SrCu3Hf4O12 (Im-3); DFT (r2SCAN); bulk modulus B0: 209 GPa